Simulation summary

GaNi2Cu2Zr [Imm2, No. 44], -1% biaxial strain in the (001) plane; r²SCAN; largest Ga–ligand distance in the first coordination shell: 2.979 Å; lattice strain Δd/d0 of the (001) planes: 1.261 %
IrO2 [P42/mnm]; optB86b-vdW; density of states N(E) averaged over approximately EF ± 0.4 eV: 0.475 states/eV per atom
HfSeTe [P3m1], +1.2% uniaxial strain along [11-20]; r2SCAN+rVV10; density of states N(E) averaged over approximately EF ± 0.2 eV: 0.176 states/eV per atom
ordered RbLiTe0.5Se0.5 [Imma, No. 74]; r²SCAN; lowest zone-center optical phonon frequency (negative if imaginary): 55.11 cm⁻¹; mean high-frequency relative permittivity: 3.932; directionally averaged long-wavelength refractive index: 1.983
B3N2P [Imm2, No. 44]; GFN1-xTB (tight binding); bulk modulus K: 272 GPa
Mg2CdS2O [Cm, No. 8]; r²SCAN; directionally averaged hole effective mass (harmonic mean): 0.565 m₀; maximum zone-centre phonon frequency ω_max of the modelled cell: 484.1 cm⁻¹; ΔE_mix vs. P3m1 CdMg2O3 and P3m1 CdMg2S3: 69.68 meV per atom
Zr2ScZn [P4mm, No. 99]; r²SCAN; density of states N(E) averaged over approximately EF ± 0.2 eV: 1.110 states/eV per atom; average Fermi velocity: 1.971 10⁵ m/s; orientationally averaged unscreened plasma frequency: 2.447 eV; ab-plane unscreened plasma frequency: 2.740 eV; free-carrier plasma energy in the c direction: 1.719 eV; direction-averaged resistivity scaling figure of merit (ρ0λ): 20.69 10⁻¹⁶ Ω m²
ScY2ZnN [P4/mmm, No. 123]; r2SCAN+D3(BJ)-ATM; enthalpy of formation: -1.0 eV atom⁻¹